Within r2SCAN+D3(BJ), Mg2HgZnTe4 (Pmm2) (+1.6% biaxial strain in the (100) plane, other dimensions held) (remark: without LO-TO splitting) is found to have a highest-frequency Γ mode without LO–TO splitting of 258 cm-1.
GaMg$_2$PN$_4$ (Pmn2$_1$) (+1.6% biaxial strain in the (001) plane) was studied in GGA-PBEsol (remark: without LO-TO splitting), where its highest-frequency Γ mode without LO–TO splitting equals 915 cm-1.
Within EAM (force field), CuCo$_2$Ti$_3$ (P4/mmm) (+3% biaxial strain in the (001) plane) (remark: without LO-TO splitting) is found to have a highest-frequency Γ mode without LO–TO splitting of 271 cm-1.
Within r²SCAN, Ba2 Cu2 S1 Se1 Te1 (Cm) ((001) biaxial strain, ε = -1%) (remark: without LO-TO splitting) is found to have a highest-frequency Γ mode without LO–TO splitting of 262 cm-1.